Simulation summary

| Crystal | Case | Method | Remark | Result |
|---|---|---|---|---|
| O-terminated TiN(111) with 1 ML O on the sites of the next N layer and H on 1/3 of the O atoms | reaction Ru(acac)2(CO)2 → Ru(acac)2(CO)* + CO (Ru(acac)2(CO)2 = bis(acetylacetonato)dicarbonylruthenium), slab cell with a surface area of 1.62 nm² | optB88-vdW//r2SCAN+rVV10 | r2SCAN+rVV10 missed its lab check on barriers; the saddle may be that of another motion | activation barrier (from the adsorbed state) 1.80 eV; transition-state energy (relative to the separated reactants) 0.57 eV |
| amorphous HfO₂ with 6.7 OH/nm² | reaction O-H* + Y(MeCp)3 → O-Y(MeCp)2* + MeCpH (Y(MeCp)3 = tris(methylcyclopentadienyl)yttrium) at a full inhibitor layer of butanethiol (bound by BuSH + OH* → C4H9S* + H2O; 3.3 per nm²), slab cell with a surface area of 1.19 nm² | HSE06-D3(BJ)//r2SCAN+rVV10 | not checked against measurements; a surface atom is drawn up, over an unknown barrier; one patch of a glass that a learned potential made; the separated products may be too high | reaction energy (from the separated reactants to the separated products) 0.14 eV |
| clean copper (111) surface | (cyclopentadienyl)tris(dimethylamido)hafnium adsorbed on a full inhibitor layer of octylphosphonic acid (bound by OctPO3H2 → PC8H18O3* + ½ H2; 5.4 per nm²), 1.48 nm² supercell, gas pressure 10 Pa | transition-state theory on optB88-vdW//r2SCAN+rVV10 | not checked against measurements; with estimated vibrations | log10 of the equilibrium fractional coverage by the intact molecule, ignoring reactions (250 °C) -8.6 |
| clean tungsten (110) surface | TaCl5 adsorbed on a full inhibitor layer of aniline (bound by aniline → C6H6N* + ½ H2; 2.7 per nm²), less one molecule per cell,, slab cell with a surface area of 1.48 nm² | rev-vdW-DF2//r2SCAN+rVV10 | not checked against measurements | molecular adsorption energy (negative if bound) -3.35 eV |
| clean ruthenium (0001) surface | reaction [C2H5O]* + RuCp2 → C5H5* + [C2H5O]Ru(C5H5) (RuCp2 = bis(cyclopentadienyl)ruthenium) at a full inhibitor layer of ethanol (bound by EtOH → C2H5O* + ½ H2; 5.7 per nm²), less one molecule per cell,, 1.57 nm² supercell, gas pressure 10 Pa | transition-state theory on rev-vdW-DF2//r2SCAN+rVV10 | not checked against measurements; a lower path may exist; an inhibitor lifts off the surface, over an unknown barrier; from a constrained structure, not a true saddle; with estimated vibrations | log10 of the rate constant of the reaction from the adsorbed state in s⁻¹ (250 °C) -5.8 |
| methylated amorphous SiO2 (a model of SiOCH), with 2.8 Si-CH3 and 1.4 OH per nm², carrying the product of Mo(CO)6 → Mo(CO)5* + CO | reaction Mo(CO)5* + H2 → Mo(CO)4(H2)* + CO, slab cell with a surface area of 1.45 nm² | HSE06-D3(BJ)//r2SCAN+rVV10 | not checked against measurements; one patch of a glass that a learned potential made; the ligand could probably leave far faster unaided; the slab may have a lower form | activation barrier (from the adsorbed state) 1.36 eV; transition-state energy (relative to the separated reactants) 1.24 eV |